Simulation summary

ZrPtSi (zirconium platinum silicide) (F-43m) by PET-OMat-S (machine-learned potential) => formation energy from the elements -1.03 eV per atom
Sr2HfNbO6 (P4/mmm), at 3 GPa by r²SCAN => DOS within ~0.2 eV of EF 0.225 states/eV per atom
In4AlP5 (Imm2), at 6 GPa by MACE-MPA-0 (machine-learned potential) => volume 23.7 Å3/atom
ZrW2N3 (zirconium tungsten nitride) (Immm) by GGA-PBEsol => calculated bandgap energy 0.00 eV